Crystal  Space group  Functional  Result
TlCuTiSe₃  No. 11  r²SCAN  principal EFG component Vzz at the Tl site 8.79 ×10²¹ V/m²; ηQ(Tl) 0.51; principal EFG component Vzz at the Cu site 1.45 ×10²¹ V/m²; ηQ(Cu) 0.05; modulus of the copper nuclear quadrupole coupling e²Qq/h 7.71 MHz; Cu NQR frequency ν_NQR (highest line) 3.86 MHz
LiCu(SO₄)F  No. 15  r2SCAN+U  principal EFG component Vzz at the Li site 0.086 ×10²¹ V/m²; ηQ(Li) 0.36; modulus of the lithium nuclear quadrupole coupling e²Qq/h 0.084 MHz; Li NQR frequency ν_NQR (highest line) 0.043 MHz; principal EFG component Vzz at the Cu site -19.8 ×10²¹ V/m²; ηQ(Cu) 0.26
Y₂NpN₄  No. 55  r²SCAN  principal EFG component Vzz at the Y site -5.51 ×10²¹ V/m²; ηQ(Y) 0.08
Ba2MgMo4(P2O7)4  P1  r2SCAN+U  principal EFG component Vzz at the Mg site 1.30 ×10²¹ V/m²; ηQ(Mg) 0.64; modulus of the magnesium nuclear quadrupole coupling e²Qq/h 6.23 MHz; Mg NQR frequency ν_NQR (highest line) 1.75 MHz
NH₄Be₂(BO₃)F₂  No. 146  r2SCAN+rVV10  principal EFG component Vzz at the N site 1.06 ×10²¹ V/m²; ηQ(N) 0.00; modulus of the nitrogen nuclear quadrupole coupling e²Qq/h 0.525 MHz; N NQR frequency ν_NQR (highest line) 0.394 MHz; principal EFG component Vzz at the B site 2.62 ×10²¹ V/m²; ηQ(B) 0.00
Cs₃LaNb₂O₈  No. 164  r²SCAN  principal EFG component Vzz at the La site -2.46 ×10²¹ V/m²; ηQ(La) 0.00; modulus of the lanthanum nuclear quadrupole coupling e²Qq/h 12.3 MHz; La NQR frequency ν_NQR (highest line) 2.63 MHz; principal EFG component Vzz at the Nb site -1.05 ×10²¹ V/m²; ηQ(Nb) 0.00
Ni2VSn  C2/m  r²SCAN  principal EFG component Vzz at the V site 3.37 ×10²¹ V/m²; ηQ(V) 0.06; modulus of the vanadium nuclear quadrupole coupling e²Qq/h 4.24 MHz; V NQR frequency ν_NQR (highest line) 0.909 MHz
PtAlO₂  No. 166  r²SCAN  principal EFG component Vzz at the Al site 0.94 ×10²¹ V/m²; ηQ(Al) 0.00; modulus of the aluminum nuclear quadrupole coupling e²Qq/h 3.34 MHz; Al NQR frequency ν_NQR (highest line) 1.00 MHz; principal EFG component Vzz at the O site 6.87 ×10²¹ V/m²; ηQ(O) 0.00
Zr₂CoAs  No. 11  r²SCAN  principal EFG component Vzz at the Co site 2.64 ×10²¹ V/m²; ηQ(Co) 0.73; modulus of the cobalt nuclear quadrupole coupling e²Qq/h 26.8 MHz; Co NQR frequency ν_NQR (highest line) 5.43 MHz; principal EFG component Vzz at the As site 0.95 ×10²¹ V/m²; ηQ(As) 0.50
Zn₃In₂Te₆  No. 146  r2SCAN+rVV10  principal EFG component Vzz at the Zn site -3.47 ×10²¹ V/m²; ηQ(Zn) 0.47; modulus of the zinc nuclear quadrupole coupling e²Qq/h 10.2 MHz; Zn NQR frequency ν_NQR (highest line) 2.95 MHz
Yb₂CdGe₂  No. 127  r²SCAN  principal EFG component Vzz at the Cd site -0.16 ×10²¹ V/m²; ηQ(Cd) 0.00; principal EFG component Vzz at the Ge site -12.2 ×10²¹ V/m²; ηQ(Ge) 0.04; modulus of the germanium nuclear quadrupole coupling e²Qq/h 58.0 MHz; Ge NQR frequency ν_NQR (highest line) 9.66 MHz
MgZn₆Ga₈  No. 148  r²SCAN  principal EFG component Vzz at the Mg site 0.67 ×10²¹ V/m²; ηQ(Mg) 0.00; modulus of the magnesium nuclear quadrupole coupling e²Qq/h 3.22 MHz; Mg NQR frequency ν_NQR (highest line) 0.967 MHz; principal EFG component Vzz at the Zn site 2.68 ×10²¹ V/m²; ηQ(Zn) 0.78